Simulation summary

1. Σ3(111) GB in W with S segregated to the large-volume substitutional site: LDA (SIESTA, on a learned potential's structure, single-ζ) specific resistance 1.524 fΩ m²
2. Σ5(310) cobalt grain boundary with the atom at its most crowded site removed: PET-MAD (a learned potential) segregation energy per defect -1.49 eV, boundary energy 1.76 J/m², excess volume 0.0725 Å
3. sulfur dopant occupying the silicon position next to 3 Ge and 1 Si (site 1) within amorphous Ti0.50(Si,Ge)0.50 in contact with Si0.5Ge0.5 (wide sample 6): HSE06 with spin–orbit coupling segregation energy from the bulk -2.21 eV, shift of the electron barrier -0.186 eV
4. boron dopant replacing silicon at site 1 of atomic plane 3 (coordinated by 4 Si) at the interface between silicon and amorphous Ni0.50Si0.50, sample 1: HSE06 with spin–orbit coupling segregation energy from the bulk -0.566 eV, shift of the electron barrier 0.467 eV
5. a Σ5(210) grain boundary in Rh with Si in hole 1 and P in hole 2: r2SCAN (our DFT code, on a learned potential's structure, coarse mesh) segregation energy per defect -0.72 eV, boundary energy 0.0351 J/m²
6. Ga substituting for Ge in an amorphous Ti0.62(Si,Ge)0.38 contact film on Si0.5Ge0.5 (sample 4, site 6, 7 Ti and 2 Si neighbors): HSE06 with spin–orbit coupling segregation energy from the bulk -0.418 eV, shift of the electron barrier -0.0207 eV
7. oxygen adsorbed on Ni(111) strained by +2%: BEEF-vdW (VASP) O adsorption energy at 1/4 ML -2.25 eV, O adsorption energy from 1/4 to 1/2 ML -1.34 eV, change in work function at 1/4 ML 0.78 eV, upright O vibration at 1/4 ML 463 cm⁻¹
8. oxygen on Al(111) at +7.5% strain: HSE06 (our DFT code) O adsorption energy at 1/4 ML -4.22 eV, O adsorption energy from 1/4 to 1/2 ML -4.76 eV, O adsorption energy from 1/2 to 1 ML -5.35 eV, change in work function at 1/4 ML -0.06 eV